Calculated properties

Formula	Symmetry	Functional	Result
Pb2P2S6	P21/c	r²SCAN	average electron effective mass 0.73 m0
C14H10N2NiO4S4	P-1	r2SCAN+rVV10	heat of formation -0.23 eV atom⁻¹